HSE06 hybrid DFT run on PbCO3 (space group Pmmn) finished: mean electron mass = 1.49 m_e
DFT (PBEsol) run on Cs4Au2AsP (space group Amm2), -0.8% uniaxial strain along [100] finished: mean electron mass = 0.37 m_e
DFT (PBEsol) run on PbBa2Te3 (space group P-3m1), -1% biaxial strain in the (0001) plane (remark: doubtful) finished: mean electron mass = 0.24 m_e
r2SCAN meta-GGA run on SiGe (space group P-6m2), +0.75% biaxial strain in the (10-10) plane finished: mean electron mass = 0.33 m_e
vdW-DF-cx run on NaLi2Y3S6 (space group C2/m) (remark: doubtful) finished: mean electron mass = 0.48 m_e
r2SCAN+D3(BJ) run on C4H5N3O2 (space group P1) finished: mean electron mass = 2.65 m_e
HSE06+D3 run on C10H8N2S2 (space group P2_1/c), at 3 GPa finished: mean electron mass = 1.10 m_e
HSEsol run on ZnBa2SeO6 (space group Fm-3m) finished: mean electron mass = 0.22 m_e
DFT (PBEsol) run on alpha-Li3N, -2.4% biaxial strain in the (0001) plane finished: mean electron mass = 0.35 m_e
rVV10 run on C22H12S4 (space group P-1), at 1 GPa (remark: doubtful: the cell isn't fully relaxed) finished: mean electron mass = 3.13 m_e
optB88-vdW run on rhombohedral BN finished: mean electron mass = 0.52 m_e
DFT-LDA run on C4H7BrINTe2 (space group Cc), at 3 GPa finished: mean electron mass = 1.62 m_e
HSE06 hybrid DFT run on Ag3GeF7 (space group R3m), on the lattice of Ag3TiF7 finished: mean electron mass = 0.48 m_e
MN15-L run on NaBaSrO6At (space group F-43m) finished: mean electron mass = 0.44 m_e
r2SCAN meta-GGA run on Tl3ZnAsSe4 (space group P1) finished: mean electron mass = 0.06 m_e
r2SCAN+D3(BJ) run on SbN9 (space group R-3) finished: mean electron mass = 1.26 m_e
DFT-LDA run on SrCaCu4O4 (space group I-4m2), +6.75% shear strain between [100] and [001] (remark: doubtful: the cells may differ in a second way, such as a distortion that only some of them made, so their differences needn't come from the stated change) finished: mean electron mass = 0.45 m_e
GLLB-SC run on CdBe4Te5 (space group P3m1) finished: mean electron mass = 0.64 m_e
DFT (PBEsol) run on tetragonal TiCaO3, +1.5% uniaxial strain along [110], other dimensions held (remark: doubtful) finished: mean electron mass = 0.75 m_e
r2SCAN+D3(BJ) run on C6H12Cl2HgN4Se3 (space group P-1) finished: mean electron mass = 1.40 m_e
mTASK run on high tridymite (SiO2), +1.5% shear strain between [11-20] and [0001] finished: mean electron mass = 0.58 m_e; vs observed: SiO2 (amorphous): electron mass 0.5 m_e (film, tunnelling effective mass, thermally grown thin oxide, Fowler-Nordheim tunnelling)
DFT (PBEsol) run on TiCdN2 (space group Pna2_1), on the lattice of ZnTiN2 (remark: doubtful: two programs disagree under PBEsol) finished: mean electron mass = 1.10 m_e
DFT (PBEsol) run on TaZrScO6 (space group P-31c), on the lattice of ScTiTaO6 finished: mean electron mass = 1.13 m_e
DFT (PBEsol) run on Zn2HgMgO4 (space group I-42m) (remark: doubtful: the gap is so narrow that the bands may be inverted) finished: mean electron mass = 0.09 m_e
GLLB-SC run on Ti2HfS6 (space group C2/m) (remark: doubtful) finished: mean electron mass = 0.74 m_e
MGGAC run on Ge2SeTe (space group Pmn2_1) finished: mean electron mass = 0.30 m_e
GFN1-xTB (tight binding) run on B5AlN4P2 (space group R3), +1% biaxial strain in the (0001) plane finished: mean electron mass = 0.60 m_e
GFN1-xTB (tight binding) run on Mo3S3Se2Te (space group P3m1) (remark: doubtful: it relaxed to a cell whose proportions differ from the given one's by over 8%) finished: mean electron mass = 0.86 m_e
r2SCAN+rVV10 run on C10H22MnN4O16P4 (space group P-1), at 5 GPa (remark: doubtful) finished: mean electron mass = 6.66 m_e
AM05 run on TaKO3 (space group Cmmm) finished: mean electron mass = 0.44 m_e; vs observed: TaKO3 (phase not stated): electron mass 0.8 m_e (n-type, slightly oxygen-deficient, from transport, transport measurements)
r2SCAN+rVV10 run on C4Cl3CoO4Si (space group R3), -0.75% uniaxial strain along [11-20] finished: mean electron mass = 6.57 m_e
r2SCAN meta-GGA run on InY5N6 (space group P2/m) finished: mean electron mass = 0.29 m_e